DFT results

According to GGA-PBE, UPt3Be2 (P6/mmm, hexagonal) has a mean atomic volume of 15.2 Å³ per atom.